Calculated properties

formula & symmetry & case & functional & remark & result \\
\hline
RuO$_4$ on low-cristobalite SiO$_2$(101) with OSiMe3 and OH densities of 2.4 and 2.4 per nm², respectively & - & undissociated, 0.61 molecules/nm² & r²SCAN+rVV10 & one of several forms of this termination; at best metastable, as a reacted form is lower in r2SCAN+rVV10 & deformation energy of the substrate 0.07 eV; adsorbate distortion energy 0.01 eV; adsorbate-surface interaction energy E$_{int}$ at the adsorbed geometry -0.69 eV; nonlocal dispersion contribution to the adsorption energy -0.38 eV; ΔZPE_ads 0.02 eV; maximum adsorbate vibrational wavenumber (harmonic approximation) 981 1/cm \\
zirconium disilicide & Cmcm & O atoms dispersed at random in the lattice interstices, N$_{defects}$/N$_{sites}$ = 11.8/100, static ions, directional average & LDA + Kubo-Greenwood on PBEsol geometries & not checked against measurements & electrical resistivity in the T → 0 limit 162 μΩ-cm; residual electrical resistivity normalized by defect concentration 14 μΩ cm per % of sites \\
the gas-phase ion-pair formation e⁻ + InH3(NHMe2) → InH3⁻ + HNMe2⁺ + e⁻ & - & - & ωB97M-V//ωB97X-D3(BJ) & not checked against measurements & 0 K thermochemical threshold energy 8.57 eV \\
AlOs & Pm$\bar{3}$m & - & r2SCAN meta-GGA & - & average Bader charge of Os -2.20 e; average Bader charge of Al 2.20 e \\